DFT results

Crystal & System & Method & Remark & Result \\
\hline
heavily doped Ge (Fd-3m) with Sn substituting for 1.85% of the host atoms (8.1×10²⁰ cm⁻³) & periodic array of neutral dopants, at the undoped r2SCAN lattice, no spin-orbit coupling, conduction band edge taken at L & LAK on r2SCAN geometries & not checked against measurements & number of free carriers per dopant in the host's bands 0.00 \\
amorphous WO3 with 4.1 OH per nm² (a model of tungsten's native oxide) & reaction Hf(OiPr)4 → Hf(OiPr)3* + OiPr* (Hf(OiPr)4 = tetraisopropoxohafnium), 1.46 nm² cell & HSE06-D3(BJ)//r2SCAN+rVV10 & r2SCAN+rVV10 missed its lab check on barriers; one patch of a glass that a learned potential made & activation barrier (from the adsorbed state) 0.38 eV; transition-state energy (relative to the separated reactants) -1.56 eV \\